Formula	Theory	Remark	Result
Mo on Te's site in free-standing monolayer 2H-MoTe2	dielectric-dependent range-separated hybrid r2SCAN	such values missed their lab check	transition level above valence band (0/-1) 1.19 eV; transition level below conduction band (0/-1) 0.71 eV; transition level relative to the vacuum level (0/-1) -4.21 eV
Fe on Hf's site in free-standing monolayer 1T-HfS2	dielectric-dependent range-separated hybrid r2SCAN	the defect holds the carrier little better than the perfect sheet does; such values missed their lab check	transition level above valence band (+2/+1) 0.24 eV; transition level below conduction band (+2/+1) 2.81 eV; transition level relative to the vacuum level (+2/+1) -7.25 eV